Task: estimate the r²SCAN result for Ca3Au4Zn2In2 (P-3m1).
Answer: density of states within about 0.4 eV of the Fermi energy 0.456 states/eV per atom

Q: What does SOGGA11 give for a neutral nickel-site vacancy (12-fold site) in VNi5In (P4/mmm) (periodic cell with 28 atoms)?
A: The density of states within about 0.4 eV of the Fermi energy is 0.730 states/eV per atom.

Q: What does rVV10 give for a neutral tellurium-on-sulfur antisite defect (site 2 of 2) in In6TeS2Se3 (Cm) (36-atom cell, μ_i = μ_i(pure element))?
A: The E_f is 0.76 eV.

Task: estimate the HISS result for Bi2SSe2 (Pnma).
Answer: calculated lowest direct bandgap 1.884 eV

Q: What does r²SCAN give for a (1 0 0)-oriented surface of BaAl2S4 (barium thioaluminate) (I422) (film 11.5 angstroms in thickness)?
A: The ionization potential (IP) is 6.37 eV.

Task: estimate the TASK result for a neutral nickel-on-antimony antisite defect in Ba3NiSb2O9 (P-3m1) (periodic cell with 30 atoms) (remark: doubtful: the moment doesn't fit the electron count, so bands are partly filled on this k-mesh).
Answer: net spin magnetization integrated over the cell 6.209 μ_B and highest spin magnetic moment among all atomic sites 1.840 μ_B

Task: estimate the vdW-DF-cx result for Hf2ZrVN4 (11-20) (R3m) (film 6.3 angstroms in thickness).
Answer: work function φ 2.96 eV

Q: What does PBEsol give for La6NSe3S2 (0 1 0) (C2/m) (film 12.3 angstroms in thickness)?
A: The density of states within about 0.2 eV of the Fermi energy is 0.509 states/eV per atom.

Q: What does HSE06 give for La2PtSe (R-3m)?
A: The calculated band gap is 0.00 eV.

Task: estimate the HSE06 result for Y2VAsO8 (I-4).
Answer: mean atomic volume 11.7 Å3/atom

Q: What does rev-vdW-DF2 give for Zr2BrCl3I4 (P1)?
A: The ΔE_f is -1.59 eV/atom.

Q: What does r²SCAN give for a neutral cobalt-site vacancy in MgCoF5 (C2/c) (periodic cell with 28 atoms) (remark: not the ground state)?
A: The net spin magnetization integrated over the cell is 15 μ_B and the highest spin magnetic moment among all atomic sites is 3.381 μ_B.

Q: What does r²SCAN give for substitutional silicon on the bismuth site in Na3Bi (sodium bismuthide) (P-3c1) (1 of 6 replaced)?
A: The substitution energy is 2.68 eV.

Task: estimate the HSE06 result for Y2Zn2Al (1 0 0) (P4/mbm) (film 10.4 angstroms in thickness).
Answer: density of states within about 0.2 eV of the Fermi energy 0.765 states/eV per atom

Q: What does r²SCAN give for substitutional gallium on the indium site in Sc3Ru2In3 (P-62m) (1 of 9 replaced)?
A: The density of states within about 0.4 eV of the Fermi energy is 0.652 states/eV per atom.

Q: What does HSEsol give for Mg3In2Ga (0 1 0) (Cmmm) (film 13.6 angstroms in thickness) (remark: doubtful: it includes the strain energy of another functional's geometry)?
A: The γ_surf is 0.73 J/m2.

Q: What does WC give for a (11-20) film of Ca2SF2 (about 10 Å thick (on the ordered crystal's own axes), with Pb for the outermost Ca)?
A: The ionization potential (IP) is 4.99 eV.

Task: estimate the r²SCAN result for Ru2PN3 (Pm).
Answer: average distance between each N atom and its closest neighbour 1.435 Å and average distance between each P atom and its closest neighbour 1.652 Å

Task: estimate the HSE06 result for substitutional phosphorus on the selenium site in PbSe2 (lead diselenide) (I4/mcm) (1 of 16 replaced) (remark: doubtful).
Answer: substitution energy 1.24 eV

Task: estimate the LDA result for ScAg8Zn2 (1 1 0) (C2/m) (film 4.0 angstroms in thickness).
Answer: density of states within about 0.2 eV of the Fermi energy 0.509 states/eV per atom

Task: estimate the r²SCAN result for TiTaNb (I4mm).
Answer: mean atomic volume 17.7 Å3/atom

Task: estimate the HISS result for ordered SnS0.5Te0.5 (0 1 0) (Pmc21) (film 9.2 angstroms in thickness) (remark: doubtful: the cells may differ in a second way, such as a distortion that only some of them made, so their differences needn't come from the stated change).
Answer: calculated band gap 1.35 eV

Task: estimate the PBEsol result for TiRuRhAl (F-43m).
Answer: mean atomic volume 13.6 Å3/atom

Task: estimate the r²SCAN result for CaMnRhP2 (I-4m2) (remark: doubtful: it includes the strain energy of another functional's geometry).
Answer: ΔE_f -0.88 eV/atom